Within WC, CoNiCuAl in I-4m2 is found to have a magnetization M of 0.22 μB/atom.